Calculated properties

Crystal  Space group  System  measured  Method  Remark  Surface energy σ [J m⁻²]
K2HOBr(0 1 0) surface  P2_1/m, monoclinic  slab thickness = 4.2 Å  -  r2SCAN+D3(BJ)-ATM  -  0.33
Ag5Cu4(10-10) surface  P31m, trigonal  slab thickness = 12.4 Å  -  PET-MAD-S 1.6 (machine-learned potential)  -  1.20
Sc4AgZn  P4/mmm  (101) surface, 9.4 Å film  -  PBEsol  -  1.52
Hf3RhPd2Al3(10-10) surface  P-62m, hexagonal  slab thickness = 12.4 Å  -  PET-OMAD-S (machine-learned potential)  -  1.97
CuZnAs(11-20) surface  P6_3mc, hexagonal  slab thickness = 4.1 Å  -  r2SCAN+SOC  doubtful: it includes the strain energy of another functional's geometry  0.49
ScZr2Au6(0 1 0) surface  C2/m, monoclinic  slab thickness = 23.0 Å  -  HSE06  doubtful: it includes the strain energy of another functional's geometry  1.04
Sc2PBi(11-20) surface  R-3m, rhombohedral  slab thickness = 7.6 Å  -  BEEF-vdW  doubtful: it includes the strain energy of another functional's geometry  1.08
Cs2CaI4  I4/mmm  (100) surface, 15.1 Å film  -  r2SCAN  -  0.13
dibismuth tetroxide (BiO2)  C2/c, monoclinic  (1 1 0) surface plane, slab thickness = 15.4 Å  -  SevenNet-l3i5 (machine-learned potential)  -  0.76
MoAlN2(11-20) surface  P3m1, trigonal  slab thickness = 7.5 Å  -  r2SCAN+SOC  doubtful: it includes the strain energy of another functional's geometry  1.24
ScHfIrPd(1 1 0) surface  F-43m, cubic  slab thickness = 9.2 Å  -  PET-OMat-S (machine-learned potential)  -  1.29
MgRuIrGe  F-43m  (110) surface, 8.5 Å film  -  PBEsol  -  1.86
Ti2InS(11-20) surface  R3m, rhombohedral  slab thickness = 5.0 Å  -  PET-OMAD-S (machine-learned potential)  -  1.29
SrZnO2  Pnma  (010) surface, 8.3 Å film  -  rigid-ion Morse (force field)  -  1.37
ZnTe  F-43m  (110) surface, 17.1 Å film  surface energy 0.56 J/m² ((110) face, fracture energy, fracture experiments)  LAK  doubtful: it includes the strain energy of another functional's geometry  0.31
BaCuBSe3(1 0 0) surface  C2/m, monoclinic  slab thickness = 15.4 Å  -  rev-vdW-DF2  doubtful: it includes the strain energy of another functional's geometry  0.50